DFT results

Sc₃NiPd₂Al₃ (P6̄2m) by DFT-r2SCAN -> volume per atom 16.9 Å^3/atom
KTaSe₃ (Cmc2₁) by DFT-r2SCAN -> ρ 5.33 g/cm³, DOS at E_F 0.052 per eV per atom
KCuMnS₃ (Cmcm) by DFT-r2SCAN -> net spin moment 0.52 Bohr magnetons per atom
NaLaTc2O6 (Pmc21) by DFT-r2SCAN -> calculated band gap 1.37 eV
SrAs₂O₆ (P3̄1m) by DFT-HSE06 -> calculated band gap 5.59 eV
LaNi2As2 (I4/mmm) by DFT-PBE -> ρ 7.68 g/cm³, energy relative to competing phases 37 meV per atom, cohesive energy E_c 4.77 eV atom⁻¹, DOS at E_F 0.50 per eV per atom
CsPaO3 (Pm-3m) by DFT-r2SCAN -> net spin moment 0.00 Bohr magnetons per atom
CaCdHf2O6 (Pmn21) by DFT-r2SCAN -> volume per atom 12.6 Å^3/atom
ThSiO4 (I41/amd) by DFT-r2SCAN -> ρ 6.65 g/cm³, energy relative to competing phases -19 meV per atom, cohesive energy E_c 7.29 eV atom⁻¹ [experimental value: density 6.7 g/cm³ (thorite)]
Na₂AuSb (Cmcm) by r²SCAN+rVV10 -> ρ 6.03 g/cm³, energy relative to competing phases -45 meV per atom, cohesive energy E_c 2.73 eV atom⁻¹
Mg(OH)₂·H₂O (P1) by vdW-DF-cx -> calculated smallest valence-to-conduction band separation at the same k-point 4.21 eV
TaFe₃ (P6₃/mmc) by DFT-r2SCAN -> volume per atom 13.0 Å^3/atom